Simulation summary

Within HSE06-D3(BJ)//r²SCAN+rVV10, the reaction OH* + HCOOH → O2CH* + H2O on amorphous SiO₂ with 4.1 OH per 100 Å² of surface (lateral cell area: 1.45 nm²) (remark: r2SCAN+rVV10 missed its lab check on barriers; a higher saddle may lie on the way; an unconfirmed saddle; one patch of a glass that a learned potential made; other bonds change too; the slab has a lower form) is found to have an activation barrier relative to the adsorbed state of 0.99 eV and a transition-state level, with the zero of energy at the separated reactants of 0.09 eV. Within ωB97M-V//r²SCAN+rVV10, the reaction GeH3* + H* → GeH2* + H2(g) (elimination from an adsorbed fragment; the group's H leaves with the other site's H) at neighbouring atoms of two dimers in one row (Si-GeH3 and Si-H) on hydrogen-passivated (2×1) reconstruction of the silicon (001) surface, outside the reaction site (2.36 nm² slab cell) (remark: not checked against measurements) is found to have a forward reaction barrier, Ea,fwd of 3.11 eV and a reverse activation barrier measured from the adsorbed final state of 1.92 eV.